Compound; Symmetry; Theory; Result
MgCl2·2H2O; C2/m, no. 12; r2SCAN+rVV10; "bulk over shear modulus 2.09; longitudinal sound speed 4.78 km/s; transverse sound speed 2.59 km/s; mean sound speed 2.89 km/s; Debye temperature 374 K; minimum lattice thermal conductivity 1.0 W/(m K)"
KTlHgF6; P312; DFT (r2SCAN); "mean Bader charge (K) 0.92 e; mean Bader charge (Tl) 1.93 e; mean Bader charge (Hg) 1.33 e; mean Bader charge (F) -0.70 e"
Sr6Rh2Ag; P-31m; DFT (r2SCAN); "field gradient Vzz (Ag) -0.17 ×10²¹ V/m²; field gradient's asymmetry (Ag) 0.00"
yttrium palladium boride Y2Pd6B; Fm-3m, no. 225; DFT (r2SCAN); "nearest neighbours (Pd–B) 2.14 Å; nearest neighbours (Y–Pd) 2.95 Å"
intermetallic HfFeCoSn; F-43m, no. 216; DFT (r2SCAN); "plasma frequency 3.49 eV; rms Fermi velocity 4.78 ×10⁵ m/s; resistivity times mean free path 20.3 ×10⁻¹⁶ Ω m²"
intermetallic Sr2AuGa7; P-4m2, no. 115; DFT (r2SCAN); "interband ε2 (3 eV) 17; interband ε2 (5 eV) 5.5"
thorium ruthenium antimonide ThRuSb2; P4/nmm, no. 129; hybrid DFT (HSE06); theoretical band gap 0.0 eV
rubidium mercury bromide Rb2HgBr; Cmcm, no. 63; r2SCAN+rVV10; "unscreened plasma energy of free electrons 2.62 eV; least unscreened plasma energy over polarisations 0.56 eV; lowest plasmon 2.16 eV; width of clear window above plasmon 0.90 eV; sunlight absorbed by an opaque piece 66 %; daylight through a 10 nm film 77 %"
TlPHSe3; C2/m, no. 12; hybrid DFT (HSE06); "theoretical least direct gap 1.84 eV; theoretical band gap with spin-orbit coupling 1.72 eV; theoretical least direct gap with spin-orbit coupling 1.82 eV"
vanadium nickel arsenide VNiAs2; Pnma, no. 62; DFT (r2SCAN); "quadrupole coupling size (Ni) 9.92 MHz; highest NQR line (Ni) 5.09 MHz"
intermetallic Sc2FeRhGa4; Amm2, no. 38; DFT (r2SCAN); "plasma frequency 2.38 eV; rms Fermi velocity 3.13 ×10⁵ m/s; resistivity times mean free path 28.7 ×10⁻¹⁶ Ω m²; lowest plasma frequency 2.05 eV; highest plasma frequency 2.73 eV; resistivity times mean free path along best axis 21.2 ×10⁻¹⁶ Ω m²"
sodium scandium ruthenium oxide Na3Sc2RuO6; C2/m, no. 12; DFT (r2SCAN); site moments (Ru) 0.66 μB